diffusion of the interstitial C along the coincidence interface of tetragonal MoSi2(110) with Ru(0001), commensurate 7:19 supercell, rotated 4.2°, with Ru strained 1.6%/1.3%; DFT (PBEsol) (remark: the same calculation in r2SCAN missed its lab check; an idealized interface); defect segregation energy, E_seg, from the MoSi₂ bulk to the boundary (negative for attraction): -3.45 eV
diffusion of the Si self-interstitial along the coincidence interface of tetragonal MoSi2(110) with β-Si3N4(0001), 3:1 heterointerface supercell, azimuthal angle 29.9°, misfit strain of 3.1% and 2.8% accommodated in Si₃N₄; DFT (PBEsol) (remark: the same calculation in r2SCAN missed its lab check; an idealized interface); defect segregation energy, E_seg, from the MoSi₂ bulk to the boundary (negative for attraction): -5.58 eV
diffusion of the interstitial O along the (114)[1-10] symmetric tilt grain boundary in C11b MoSi2; RPBE (remark: not checked against measurements); defect segregation energy, E_seg, from the MoSi₂ bulk to the boundary (negative for attraction): -2.51 eV
diffusion of the pair of substitutional Cl and a vacancy on Si sites along the coincidence interface of tetragonal MoSi2(110) with Si-terminated 3C-SiC(111), 4:9 heterointerface supercell, azimuthal angle 0.1°, misfit strain of -2% and -2.3% accommodated in SiC; DFT (PBEsol) (remark: the same calculation in r2SCAN missed its lab check; an idealized interface); defect segregation energy, E_seg, from the MoSi₂ bulk to the boundary (negative for attraction): -2.73 eV